Computed values

Within HSE06+rVV10 on r2SCAN+rVV10 geometries, one Ir atom on free-standing pristine monolayer 1H-WSe2, at 2% biaxial tension (remark: the same calculation in r2SCAN+rVV10 missed its lab check; may not be converged) is found to have a transition-state energy relative to the isolated atom, for passage through the sheet of -2.23 eV.
a neutral Nb atom interacting with a neutral Te atom in vacuum (zero of energy at infinitely separated atoms, lowest electronic state obtained) was studied in scalar-relativistic r2SCAN (remark: not checked against measurements), where its interatomic potential energy U(r) at r = 1.4 Å equals 52.78 eV, its interatomic potential energy U(r) at r = 1.5 Å equals 34.84 eV, its interatomic potential energy U(r) at r = 1.6 Å equals 22.15 eV, its interatomic potential energy U(r) at r = 1.8 Å equals 7.159 eV, its interatomic potential energy U(r) at r = 2 Å equals 0.184 eV and its interatomic potential energy U(r) at r = 2.2 Å equals -2.791 eV.